TaZrHfTeSe₅ (space group Cm, monoclinic)
functional: DFT (LDA)
remark: doubtful: it includes the strain energy of another functional's geometry
HfZrTaTe₆–HfZrTaSe₆ mixing energy (Cm endmembers as reference): 11.16 meV per atom

titanium aluminide (TiAl) (space group R3̄m, rhombohedral)
functional: DFT (PBEsol)
density of states N(E) averaged over approximately EF ± 0.2 eV: 1.130 states/eV per atom
average Fermi velocity: 3.069 10⁵ m/s

PtMg₂Sr (112̄0) surface (space group R3m, rhombohedral), 13.8 Å film
functional: DFT (r2SCAN)
theoretical band gap: 0.0 eV

Zn₂Au₂Sr (space group I4/mmm, tetragonal)
functional: r2SCAN+D3(BJ)
ΔEf: -0.5 eV/atom

thortveitite-type manganese pyroarsenate (110) surface, 10.4 Å film
functional: DFT (LDA)
remark: not the ground state
IP: 5.2 eV

ZnHg2Te3 (space group Cmc21)
functional: hybrid DFT (HSE06)
remark: doubtful: it includes the strain energy of another functional's geometry
ZnTe–HgTe mixing energy (P63mc endmembers as reference): -0.730 meV per atom

Nb2NiGe2 (space group C2/m), (100) surface, 12.8 Å film
functional: hybrid DFT (HSE06)
workfunction: 4.3 eV

Al2AsSb (space group Pmc21), (010) surface, 21.7 Å film
functional: HLE16
EA: 4.8 eV

AcLi₂RbSb₂ (space group C2/m, monoclinic)
functional: DFT (r2SCAN)
VRH shear modulus G: 20.42 GPa
aggregate Young's modulus Y (VRH): 48.39 GPa
Poisson's ratio νH in the Hill approximation: 0.185
longitudinal wave velocity of the polycrystalline aggregate: 3.286 km/s
polycrystalline transverse sound velocity: 2.044 km/s
Debye temperature ΘD from the average sound velocity: 210.7 K

Al₅Ga₂N₇ (100) surface (space group C2/m, monoclinic), 9.1 Å film
functional: DFT (r2SCAN)
remark: doubtful: the cells may differ in a second way, such as a distortion that only some of them made, so their differences needn't come from the stated change
EA: 2.6 eV

RbCs₃S₂ (space group P4̄m2, tetragonal), O-on-S substitution (O_S), 1 in 16
functional: DD-r2SCANH
theoretical maximum gap around the Fermi energy: 3.793 eV
theoretical HOMO-LUMO energy gap ΔEHL: 3.793 eV

AgCu2Al (space group P4mm), (110) surface, 6.5 Å film
functional: DFT (r2SCAN)
remark: doubtful: the k-mesh, or the interpolation on it, may be too coarse
density of states N(E) averaged over approximately EF ± 0.2 eV: 0.303 states/eV per atom

Al₅Ga (space group P3̄m1, trigonal), neutral vacant Ga site (Va_Ga), 24-atom cell, Ga-rich
functional: SCAN
remark: doubtful: it includes the strain energy of another functional's geometry
formation energy E_f: 0.1 eV

Cr4Ga (space group I4/m)
functional: DFT (r2SCAN)
V/N: 12 Å³ per atom

AuLi₇N₂ (space group Cmmm, orthorhombic), C-on-N substitution (C_N), 1 in 12
functional: r2SCAN+rVV10
ΔE_sub: 3.8 eV

Zn₂Au₂Pd (space group R3̄m, rhombohedral)
functional: DFT (r2SCAN)
lattice parameter along the a axis: 4.309 Å
unit-cell parameter c: 14.42 Å

ZrAg₃KSe₃S (space group R3m, rhombohedral)
functional: DFT (PBEsol)
low-frequency dielectric constant: 7

Pt₂Se₃S (space group P3̄m1, trigonal)
functional: r2SCAN+rVV10
remark: doubtful: it includes the strain energy of another functional's geometry
PtS₂–PtSe₂ mixing energy (P3̄m1 endmembers as reference): 4.212 meV per atom

Ga₄InAsSb₄ (100) surface (space group Imm2, orthorhombic), 8.7 Å film
functional: DFT (LDA)
theoretical band gap: 0.7 eV

Au₃Mn, (0001)-oriented film, about 9 Å thick, with Pt for the outermost Au
functional: hybrid DFT (HSE06)
magnetic moment per atom: 1.2 Bohr magnetons per atom

CaMnFeSi2 (space group I-4m2), (100) surface, 3.8 Å film
functional: hybrid DFT (HSE06)
remark: doubtful: it includes the strain energy of another functional's geometry
surface energy γ: 1.2 J m-2

rock-salt magnesium selenide
functional: DFT (LDA)
theoretical band gap: 1.7 eV
measured: MgSe (zinc blende, F-43m): band gap 4.05 eV (300 K)

CaSrO₂ (110) surface (space group P4/mmm, tetragonal), 12.4 Å film
functional: hybrid DFT (HSE06)
theoretical lowest direct bandgap: 3.653 eV

PdSrSi₃ (100) surface (space group I4mm, tetragonal), 6.4 Å film
functional: hybrid DFT (HSE06)
workfunction: 3.8 eV